First-principles data

Compound, Space group, System, Method, Theoretical smallest direct gap [eV], Crystal density [g/cm3]
Ag2HgTeI2, "Imm2, no. 44", nonmagnetic calculation, HSE06+D3, 1.61, 6.51